{"compound": "Ru(10-10) + 13.1 N/nm² (adsorbed on the bare surface)", "system": "0.92 nm² surface cell", "method": "r2SCAN+rVV10", "remark": "a rebuilt layer, which a real surface needn't reach; from a provisional projection; r2SCAN+rVV10's magnetism here may be an artefact", "ICOHP(N-Ru), mean for added N bonded to 3 Ru [eV]": -5.24, "avg. N-Ru bond order from ICOBI, added N on 3 Ru": 0.79}